single quintuple layer of AlInS3 in the α-In2Se3 type with S-Al-S-In-S atomic sheets from the bottom, the polar form is the one with its fourfold metal below, uniform polarization reversal at fixed lattice
functional: r²SCAN
remark: not checked against measurements
switching barrier (from the polar form): 361.48 meV per 5-atom cell
switching barrier (back from the reversed form): 44.76 meV per 5-atom cell

bare Ru(0001) surface, C atom (in C7H9; bonded to 3 C, and to Ru of the surface) of the adsorbed product of the step Ru(EtCp)2 → Ru(EtCp)* + EtCp*, coverage 0.99 per nm²
functional: RPBE ΔSCF on r2SCAN+rVV10 geometries
remark: not checked against measurements; the product may have lower forms
core-level C 1s binding-energy shift (relative to C bonded to 3 C and Ru in gaseous Ru(EtCp)2, after adding the adsorbate-free surface's work function): -0.38 eV

bixbyite yttrium oxide, Ca replacing Y complexed with Al replacing Y, charge 0, spin 1/2, on the Y site with 6 O at a mean 2.28 Å and the Y site with 6 O at a mean 2.28 Å, about C1 symmetry, nucleus: Ca with 6 O at 2.33 to 2.55 Å, part of the defect, 2.37 Å from the atom with the most spin
functional: r2SCAN on HSE06 geometries
remark: a lower, rearranged state exists; the isotropic part lacks core polarization
isotropic ⁴³Ca hyperfine coupling a: 2.82 MHz
axial ⁴³Ca hyperfine coupling b (A∥ = a + 2b): -0.12 MHz

amorphous oxide with a metal composition of In:Ga:Zn = 4:1:1, In atom (with a share of the trapped electrons; neighbours O at 2.10, 2.14 and 2.15 Å; nearest metal Zn at 2.63 Å; 2.47 Å from the defect) at interstitial H (charge -1; as a hydroxyl; nearest metals Zn at 2.4 Å, In at 2.5 Å, Zn at 2.7 Å, In at 2.8 Å and In at 3.0 Å)
functional: HSE06 ΔSCF on r2SCAN geometries
remark: not checked against measurements; a learned potential made the glass; it may ionize in a larger cell; metals trap two of the electrons, and in HSE06 such forms are almost never as stable as charge +1; without the cell's charged background, about 0.2 eV higher per unit of positive charge
core-level In 3d binding-energy shift (relative to its element's mean in the defect-free film): -0.69 eV

second intermediate in the aqueous cleavage of the Si-Si bond of SiHF2-SiH3 (a cluster model of silicon) by water (helped by NH3), 3 further explicit waters, etchant at 1 mol/L, associative path; at this point: with the bond broken and a new group on the center
functional: ωB97M-V/SMD//B3LYP-D4
intrinsic atomic orbital charge on the central Si: 1.79 e
intrinsic atomic orbital charge on the leaving Si: -0.30 e
Si-O Wiberg bond order (new bond): 0.83

α-cristobalite SiO2(101) surface with 4.9 single silanol groups/nm², reaction Ge-O-H* + AlMe3 → Ge-O-AlMe2* + CH4 (next cycle's ligand exchange; following O-H* + GeCl4 → O-GeCl3* + HCl and then O-GeCl3* + H2O → O-GeCl2(OH)* + HCl and then O-GeCl2(OH)* + H2O → O-GeCl(OH)2* + HCl and then O-GeCl(OH)2* + H2O → O-Ge(OH)3* + HCl; the grafted Ge is bonded to one O of the surface), 1.63 nm² cell
functional: r2SCAN+rVV10
H-C distance at the transition state (a bond that the reaction forms): 1.56 Å
Al-O distance at the transition state (a bond that the reaction forms): 1.92 Å
O-H distance at the transition state (a bond that the reaction breaks): 1.14 Å
Al-C distance at the transition state (a bond that the reaction breaks): 2.08 Å
lower bound on the transition state's imaginary frequency: 881 cm-1

B-doped Σ3 (112)[1-10] symmetric tilt grain boundary of fcc Cu, interstitial, 3.19 solute atoms per nm²
functional: PBEsol + Landauer transport
remark: the same calculation in r2SCAN missed its lab check on pure metals' clean boundaries; the solute changed the boundary's structure; may not be converged
specific resistance added to the clean boundary's: 0.146 fΩ m²
specific resistance: 0.250 fΩ m²
mean electron reflection probability: 22.0 %
Landauer conductance per area: 0.8800 ×10¹⁵ S/m²

cubic aluminum antimonide, Nb replacing Al
functional: HSE06
remark: spin-orbit coupling matters here, and is left out; less sure for a partly filled d or f shell
transition level above valence band (0/-1): 1.41 eV
transition level below conduction band (0/-1): 0.35 eV

aluminum-doped cubic ZnS (space group F-43m), 3.12% Zn-site substitution, 8.0×10²⁰ cm⁻³, periodic array of neutral dopants, at the undoped r2SCAN lattice, no spin-orbit coupling
functional: HSE06 on r2SCAN geometries
remark: not checked against measurements; the Fermi level is uncertain; the sampled k-points may miss some valleys
Fermi level above the conduction band edge: 1.048 eV

calcium-doped Hf0.25Zr0.75O2, monoclinic P21/c polymorph, 6.25% cation-site substitution, 3.12% of O sites vacant as compensation, stress-free, one quasi-random Zr23Hf7Ca2O62 cell
functional: r²SCAN
remark: not checked against measurements
shortest edge of the pseudocubic cell: 5.157 Å
middle edge of the pseudocubic cell: 5.233 Å
longest edge of the pseudocubic cell: 5.330 Å

amorphous oxide of In and Ga in the atomic ratio 1:1, Ga atom (neighbours O at 1.82, 1.84 and 1.88 Å; H at 1.56 Å; nearest metal Ga at 2.98 Å; 1.56 Å from the defect) at an O vacancy holding one H (charge -1; as H on metal; the missing O was bonded to 2 In and 1 Ga; nearest metals Ga at 1.9 Å, In at 2.3 Å, In at 2.5 Å, In at 3.6 Å and Ga at 3.7 Å)
functional: LAK ΔSCF on r2SCAN geometries
remark: not checked against measurements; a learned potential made the glass; it may ionize in a larger cell; metals trap two of the electrons, and in HSE06 such forms are almost never as stable as charge +1; without the cell's charged background, about 0.2 eV higher per unit of positive charge
core-level Ga 2p binding-energy shift (relative to its element's mean in the defect-free film): -0.21 eV

cubic indium phosphide (F-43m, #216), P-on-In antisite, charge +1, Td symmetry, local vibrational mode: the 2nd highest of 4, mostly of atoms other than the defect's P, 3-fold degenerate, in a phonon gap
functional: r²SCAN
remark: the structure changed as it relaxed; the cell may be too small
share of the mode's kinetic energy (on a P 2.35 Å from the defect's P, the highest in share of 3 such): 0.24
share of the mode's kinetic energy (on a P 2.36 Å from the defect's P): 0.22
share of the mode's kinetic energy (on a P 2.35 Å from the defect's P, the 2nd highest in share of 3 such): 0.20
share of the mode's kinetic energy (on a P 2.35 Å from the defect's P, the 3rd highest in share of 3 such): 0.19

ordered Ga0.5Al0.5Sb (P-4m2, #115), Br replacing Sb, an ordered alloy
functional: HSE06
remark: a charge may not be stable
emission width at 300 K (hole capture at charge +1): 0.34 eV

interstitial H near the interface of SiO2 on Si(001) (model 2), 1.2 Å into the Si from interface 1, bonded to 2 Si at charge +1, bonded to 1 O at charge -1
functional: r²SCAN
remark: one site in one model; the H stays a proton, with its electrons on the stack's own atoms; the same calculation in HSE06 missed its lab check
effective correlation energy U (charge 0): 0.34 eV

baddeleyite-type hafnium oxide, Ba replacing Hf, charge -1, spin 1/2, about C1 symmetry, nucleus: O with 3 Hf at 2.05 to 2.12 Å, 2.66 Å from the atom with the most spin
functional: HSE06
remark: this charge is never the stable one
isotropic ¹⁷O hyperfine coupling a: -6.24 MHz
axial ¹⁷O hyperfine coupling b (A∥ = a + 2b): -4.14 MHz
quadrupole coupling eQVzz/h of ¹⁷O: -0.74 MHz
field-gradient asymmetry η: 0.78
net spin on the atom (in its Voronoi cell): 0.023 electrons
net s spin on the atom (in its PAW sphere): 0.001 electrons

2H-tungsten diselenide (P6_3/mmc, #194), W vacancy, net spin 2 μB at charge 0 and 3 μB at charge -1, in a metastable form at charge 0
functional: r²SCAN
remark: the spin is unsure; such energies were too low in their lab check
vertical emission energy if radiative (electron capture at charge 0): 0.72 eV
vertical photoionization energy (electron release from charge -1): 0.86 eV
vertical emission energy if radiative (hole capture at charge -1): 0.22 eV
vertical photoionization energy (hole release from charge 0): 0.36 eV

wurtzite aluminum nitride (P6_3mc, #186), N vacancy complexed with Li replacing Al, charge +1, atom: Li with 3 N at 1.92 to 1.95 Å, part of the defect
functional: HSE06 ΔSCF on r2SCAN geometries
remark: such values missed their lab check, which had only other elements
core-level Li 1s binding-energy shift (relative to Li on Al's site at charge -2): 1.85 eV

monoclinic zirconia, Sr replacing Zr complexed with C replacing O, charge 0, on the O site with 3 Zr at 2.05 to 2.16 Å
functional: r²SCAN
remark: such values missed their lab check, which had only other elements
initial-state Zr 3d binding-energy shift from the perfect crystal (one atom 2.5 Å from the defect's centre): -0.66 eV
initial-state Zr 3d binding-energy shift from the perfect crystal (one atom 2.6 Å from the defect's centre): 0.24 eV
initial-state Zr 3d binding-energy shift from the perfect crystal (one atom 3.7 Å from the defect's centre): 0.01 eV

amorphous oxide with a metal composition of In:Ga:Zn = 5:1:6, O atom (bonded to 3 In and 1 Ga; 3.87 Å from the defect) at an O vacancy with one H 3.7 Å away (charge -1; as H on metal; the missing O was bonded to 2 In and 2 Zn; the metals nearest to the vacant site are Zn at 1.8 Å, In at 2.0 Å, Zn at 2.3 Å, In at 2.7 Å and In at 3.4 Å)
functional: HSE06 on r2SCAN geometries
remark: such values missed their lab check; a learned potential made the glass; it may ionize in a larger cell; metals trap two of the electrons, and in HSE06 such forms are almost never as stable as charge +1
quadrupole coupling C_Q of ¹⁷O: -1.79 MHz

a single Co adatom at a close-packed step of V(110)
functional: PBEsol
remark: the same calculation in r2SCAN+rVV10 missed its lab check on metal adatoms; functionals disagree on its spin; one such structure, met by chance
adsorption energy from the free atom, once it has entered or rearranged the surface: -6.359 eV

an extra Co atom in amorphous La2O3, charge +1, Fermi level at mid-gap, mean over cells' lowest sites
functional: HSE06 on r2SCAN geometries
remark: not checked against measurements; a learned potential made the glass; the glass settled further in some cells; this method may prefer other sites
solution energy (against a free Co atom): -3.91 eV

a-InGaZnO4 (6.9 OH/nm²), band of the bend of OH bonded to Ga (one mode per cell) at the reacting site after the step O-SiH2(NEt2)* + H2O → O-SiH2(OH)* + HNEt2 (earlier: SiH2(NEt2)2 binds at O-H and loses NEt2 as HNEt2), 1.2 nm² cell
functional: PBEsol
remark: not checked against measurements; one small patch, and a learned potential made the glass; the product may have lower forms; rough, from few k-points
infrared intensity (per cell, summed over both in-plane directions): 110 km/mol

Si-doped GaP (F-43m, 6.25% of Ga sites substituted, 1.5×10²¹ cm⁻³), periodic array of neutral dopants, at the undoped r2SCAN lattice, no spin-orbit coupling
functional: r²SCAN
remark: the same calculation in HSE06 missed its lab check
calculated change in the band gap (undoped host with as many electrons in jellium): -0.019 eV

gas-phase reaction Ru(C2H5)Cp(CO)2 + Si(OH)3(Si(OH)3) → Ru(Si(OH)3)(C2H5)(CO)2 + Si(OH)3(cyclo[CHCHCHCHCH]), second reactant: a molecular model of an oxygen vacancy, which is an Si-Si bond; surface modeled: silica
functional: ωB97M-V//ωB97X-D3(BJ) (ωB97X-V for some structures)
remark: not checked against measurements
reaction enthalpy at 298 K: 73.4 kJ/mol
Gibbs energy of reaction at 100 °C and 1 bar: 69.2 kJ/mol
Gibbs energy of reaction at 200 °C and 1 bar: 67.8 kJ/mol
Gibbs energy of reaction at 300 °C and 1 bar: 66.3 kJ/mol
Gibbs energy of reaction at 400 °C and 1 bar: 64.7 kJ/mol

Si (Fd-3m), Cd on Si's site at the 30° Shockley partial, Burgers vector 1/6⟨112⟩, line along ⟨110⟩, glide plane (111), core structure: glide set, with its core atoms paired along the line, one defect per 15.4 Å of line
functional: r²SCAN
remark: this method missed its lab check
binding energy to the dislocation (positive if they attract, Fermi level at mid-gap, charge 0 at the core and -1 in the bulk): 1.16 eV
binding energy to the dislocation (positive if they attract, charge 0): 1.24 eV
binding energy to the dislocation (positive if they attract, charge -1): 0.95 eV

the reaction Ni(iPr-amd)2* → Ni(CH3CH(CH2)NC(CH3)NCH(CH3)CH3)(iPr-amd)* + H* on Al/Ni-terminated NiAl(110) precovered with 0.6 iPr-amd per nm², 1.64 nm² cell, iPr-amd: N,N'-diisopropylacetamidinate
functional: harmonic transition-state theory on RPBE//rev-vdW-DF2
remark: the layer rearranges into a higher form than its reference, and a lower one may exist; may be too fast, as any rise to the separated fragments isn't counted; the reactant is unbound in this method, so this means little
log10 of the forward rate constant in s⁻¹ (200 °C): 2.7
log10 of the forward rate constant in s⁻¹ (300 °C): 4.6
log10 of the forward rate constant in s⁻¹ (400 °C): 5.9

β-gallium oxide, O self-interstitial complexed with Sn replacing Ga, charge 0, spin 1/2, on the Ga site with 6 O at a mean 2.00 Å, about C1 symmetry, nucleus: O with 2 Ga at 2.01 to 2.22 Å, 2 O at 2.11 to 2.15 Å and 1 Sn at 2.20 Å, part of the defect and with the most spin
functional: PBEsol on HSE06 geometries
remark: this charge is never the stable one
isotropic ¹⁷O hyperfine coupling a: -22.4 MHz
axial ¹⁷O hyperfine coupling b (A∥ = a + 2b): -91.1 MHz
quadrupole coupling eQVzz/h of ¹⁷O: -7.23 MHz
net spin on the atom (in its Voronoi cell): 0.550 electrons

hydroxylated wurtzite ZnO(0001), with 5.6 bridging OH per nm², O atom (in C2H7O3Sn; bonded to C and Sn, and to Zn of the surface) of the adsorbed product of the step O-Sn(OMe)3* + H2O → O-Sn(OH)(OMe)2* + MeOH (earlier: Sn(OMe)4 monomer binds at O-H and loses OMe as MeOH), coverage 0.92 per nm²
functional: r2SCAN on r2SCAN+rVV10 geometries
remark: the slab has an unscreened polarization field; the product may have lower forms
Bader charge of O (ground state): -1.22 e
Bader charge of O (with the core hole, counting its charge): -0.73 e
adsorbate's gain of Bader electrons with the core hole (which overstates the charge transfer): 0.26

initially bare Au(111), after adsorbing 20.6 O per nm², reaction 1/2 O2(g) → O(surface), 0.87 nm² cell
functional: RPBE//r2SCAN+rVV10
remark: r2SCAN+rVV10 missed its lab check; a rebuilt layer, which a real surface needn't reach
mean reaction energy (from zero up to this coverage): 0.25 eV
mean reaction energy (from 13.7 per nm² up to this coverage): 0.18 eV

alpha-Al2O3 (R-3c), Ca on Al's site next to interstitial Cu, in its lowest form at each charge
functional: r²SCAN
remark: the supercell may bias an open shell's anisotropy; not checked against measurements
lowest principal value of the elastic dipole (positive if it expands the crystal) (charge +1, Fermi level at the valence band top): 31.1 eV
middle principal value of the elastic dipole (positive if it expands the crystal) (charge +1, Fermi level at the valence band top): 33.4 eV
highest principal value of the elastic dipole (positive if it expands the crystal) (charge +1, Fermi level at the valence band top): 47.5 eV

CH3NCH2 adsorbed on Al/Cu-terminated θ-CuAl2(101)
functional: RPBE//rev-vdW-DF2
remark: the same calculation in rev-vdW-DF2 missed its lab check on binding energies
harmonic free energy of adsorption at 10 Pa (200 °C): 0.69 eV
harmonic free energy of adsorption at 10 Pa (300 °C): 0.97 eV
harmonic free energy of adsorption at 10 Pa (400 °C): 1.24 eV

isolated Fe adatom on Ti(0001), unreacted with the surface
functional: RPBE
remark: the same calculation in r2SCAN+rVV10 missed its lab check; the slab's magnetism may be an artefact
binding energy against the free atom (positive if bound): 3.86 eV